Relaxed structures from a DFT study of a Si dangling bond (backed by two Si and one Ge, a centre of the Pb family) near the interface of SiO2 on Si0.5Ge0.5(001) strained to Si

They can include metastable forms and reference structures, such as a clean host or a free molecule. Learned potentials proposed many of the starting structures, and made any amorphous part.

A reaction's end (Ge44H6O69Si89), relaxed in HSE06:
208
Lattice="10.8886 0 0 0 10.8886 0 0.5626 0.159 30.5215" pbc="T T T"
O 2.872 8.146 0.153
O 8.375 2.665 0.274
Si 4.401 4.156 0.633
Si 1.699 7.074 0.599
Si 3.94 9.307 0.642
Si 1.327 1.215 0.712
Si 7.281 1.537 0.772
Si 7.515 7.342 0.783
Si 9.148 9.104 0.757
Si 9.446 3.777 0.853
Si 2.811 5.396 1.884
Si 8.317 5.487 2.018
Ge 0.144 8.223 1.974
Ge 5.63 8.22 1.956
Si 2.807 10.854 2.02
Ge 5.716 2.795 2.052
Si 8.279 10.816 2.124
Ge 0.118 2.623 2.173
Ge 4.213 6.76 3.322
Ge 4.218 1.378 3.363
Si 1.545 4.073 3.4
Ge 9.72 6.784 3.441
Si 1.494 9.536 3.449
Si 7.022 4.15 3.483
Si 6.887 9.546 3.493
Ge 9.627 1.26 3.562
Si 2.895 2.756 4.796
Ge 5.561 5.426 4.843
Si 2.885 8.167 4.76
Si 8.313 8.186 4.801
Si 8.329 2.758 4.861
Ge 0.183 5.386 4.857
Ge 0.147 10.801 4.936
Ge 5.536 10.892 4.876
Ge 1.557 1.372 6.23
Si 4.199 4.074 6.245
Ge 1.579 6.803 6.226
Ge 6.983 6.816 6.231
Si 4.163 9.505 6.23
Ge 6.972 1.385 6.253
Si 9.672 4.06 6.264
Si 9.616 9.476 6.28
Si 8.311 5.4 7.625
Ge 0.157 8.16 7.646
Ge 5.588 8.208 7.641
Si 2.845 10.844 7.636
Ge 0.174 2.738 7.67
Ge 5.594 2.765 7.661
Si 2.881 5.41 7.653
Si 8.298 10.856 7.65
Ge 4.185 1.354 9.019
Ge 9.657 6.76 9.04
Ge 9.649 1.34 9.064
Si 1.562 4.073 9.067
Si 6.995 4.088 9.062
Ge 4.214 6.801 9.066
Si 1.521 9.513 9.055
Si 6.963 9.54 9.063
Si 8.314 8.165 10.408
Ge 5.552 10.88 10.445
Si 2.907 2.746 10.462
Si 8.32 2.747 10.465
Ge 5.619 5.416 10.476
Ge 11.045 5.377 10.46
Si 2.861 8.192 10.463
Ge 11.036 10.835 10.477
Si 9.613 9.479 11.827
Ge 1.583 1.343 11.854
Ge 6.923 1.394 11.855
Si 4.241 4.081 11.884
Si 9.671 4.059 11.88
Ge 1.546 6.764 11.869
Ge 7.015 6.812 11.879
Si 4.178 9.554 11.859
Ge 11.069 2.701 13.249
Ge 10.986 8.13 13.231
Ge 5.587 8.231 13.215
Si 8.199 10.783 13.159
Si 2.933 5.415 13.289
Si 8.356 5.409 13.285
Si 2.875 10.864 13.323
Ge 5.611 2.804 13.363
Ge 9.586 1.231 14.468
Si 1.577 4.051 14.648
Si 1.514 9.415 14.602
Ge 4.253 6.886 14.679
Si 6.915 9.531 14.683
Ge 4.269 1.332 14.776
Si 7.06 4.146 14.763
Ge 9.641 6.785 14.753
Si 10.903 10.687 15.804
Si 8.435 2.658 15.981
Si 3.104 2.951 16.098
Ge 0.296 5.442 16.064
Ge 5.821 5.711 16.119
Si 8.234 8.205 16.086
Si 2.915 8.289 16.101
Ge 5.611 10.823 16.238
O 0.954 0.945 16.514
Si 10.136 3.695 17.252
Si 4.232 4.572 17.336
Si 9.433 9.726 17.335
Si 7.338 1.157 17.405
Si 1.881 6.62 17.395
Si 3.775 9.936 17.55
Si 0.736 1.981 17.712
O 2.445 2.313 17.749
Ge 6.855 7.233 17.792
H 2.896 1.428 17.919
O 3.039 5.558 17.89
O 8.444 10.925 17.888
O 5.003 3.892 18.596
H 9.699 4.04 18.616
O 10.041 8.951 18.644
O 6.858 2.011 18.714
O 1.111 7.152 18.726
Si 5.229 8.679 18.847
O 11.173 1.203 19.04
Si 6.339 3.397 19.359
O 7.527 4.505 19.367
O 9.566 6.435 19.432
Si 10.64 7.659 19.421
Si 7.984 6.059 19.637
O 5.988 9.857 19.743
O 4.683 7.613 20
Si 10.921 1.243 20.64
O 5.87 3.122 20.864
O 11.034 8.142 20.912
O 9.342 1.207 21.027
O 0.706 2.609 21.137
O 7.765 6.311 21.239
Si 5.657 10.423 21.222
O 0.702 10.78 21.236
O 4.666 0.808 21.263
O 3.28 2.991 21.481
Si 4.551 7.708 21.611
Si 4.735 2.358 21.716
O 1.606 4.973 21.907
Si 10.929 9.438 21.867
O 7.042 10.919 21.869
Si 1.808 3.356 22.047
O 3.04 7.286 22.002
Si 8.599 0.261 22.129
O 4.931 9.227 22.05
O 9.352 9.72 22.114
O 5.53 6.704 22.408
Si 7.011 6.127 22.664
Si 2.338 6.089 22.824
O 6.964 4.575 23.139
O 5.214 2.538 23.251
O 0.776 9.162 23.267
O 1.55 2.808 23.54
O 8.76 0.943 23.575
O 3.481 5.267 23.621
O 1.336 6.699 23.926
O 7.695 6.968 23.87
Si 6.2 3.507 24.094
H 1.971 3.228 24.294
Si 0.656 8.067 24.443
O 10.011 7.751 24.743
O 7.214 2.569 24.925
Si 8.094 1.216 25.01
O 5.325 4.342 25.169
Si 3.918 5.119 25.156
Si 8.577 7.229 25.201
O 7.183 10.823 25.444
O 2.735 4.217 25.81
O 4.058 6.569 25.836
O 1.349 8.625 25.772
O 9.316 1.46 26.036
O 8.736 5.836 26.028
O 7.953 8.383 26.161
O 5.437 8.835 26.22
Si 6.878 9.566 26.427
H 2.813 10.604 26.351
O 0.774 2.679 26.673
Si 4.545 7.666 26.92
Si 2.134 9.438 26.924
Si 2.046 3.567 27.118
Si 10.166 2.244 27.154
O 9.383 3.63 27.493
Si 8.991 5.208 27.498
O 3.243 8.403 27.54
O 3.151 2.64 27.837
O 5.328 4.165 27.93
O 6.909 10.179 27.933
O 5.411 6.846 28.027
O 1.083 9.951 28.046
O 1.631 4.77 28.1
O 10.209 6.044 28.197
O 5.395 1.466 28.281
O 7.624 5.384 28.336
O 10.357 1.187 28.374
Si 4.594 2.844 28.53
Si 6.04 5.467 28.603
Si 6.168 0.239 29.014
Si 0.595 5.536 29.066
Si 11.025 10.764 29.073
O 9.921 9.75 29.702
O 1.427 6.712 29.797
O 5.112 10.223 29.844
H 7.783 7.26 29.877
O 7.259 0.917 29.985
O 4.428 3.164 30.109
O 10.906 4.484 30.134
H 2.501 2.259 30.248
O 5.772 5.398 30.206
O 0.969 0.33 30.375
